r2SCAN+rVV10 gives SrHgSiSe4 in Ama2 a ρ_calc of 5.51 g cm⁻³, an energy relative to competing phases of -10 meV per atom and a cohesion energy of 3.62 eV atom⁻¹.